Calculated properties

Pd2TaS4 [P4/mmm] by rev-vdW-DF2 → cell volume per atom 19.8 Å3/atom
Mg2WTe2Cl4 [R3m] by r2SCAN+rVV10 → cell volume per atom 23.4 Å3/atom
YNi [Pm-3m] by r2SCAN → formation energy -0.31 eV/atom
BaMnPdAs2 [P4/mmm] by PBE → net magnetic moment μ 0.00 μB per atom
ZrTi2S6 [P-31m] by r2SCAN+rVV10 → formation energy -1.59 eV/atom
RbK2Au7 [Cmmm] by r2SCAN → cell volume per atom 27.0 Å3/atom
brucite magnesium hydroxide by HSE06 → computed bandgap 6.45 eV
epsilon-bismuth oxide by r2SCAN+rVV10 → formation energy -1.33 eV/atom; vs experiment: Bi2O3 (bismite, P21/c): formation enthalpy = -137.4 kcal/mol